First-principles data

Q: What does HSE06 ΔSCF on r2SCAN+rVV10 geometries give for an N atom (in C7H12HfNO; bonded to 2 C and Hf) of the adsorbed product of the step O-Hf(C5H5)(NMe2)2* + H2O → O-Hf(C5H5)(NMe2)(OH)* + HNMe2 (earlier: HfCp(NMe2)3 binds at O-H and loses NMe2 as HNMe2) on α-cristobalite SiO2(101) with 4.9 single silanols per nm² (coverage 0.61 per nm²) (remark: not checked against measurements; the product may have lower forms)?
A: The N 1s core-level shift (CLS) from the N site with 2 C and one Hf as bonded neighbors in gas-phase Hf(C5H5)(NMe2)3 is 0.53 eV.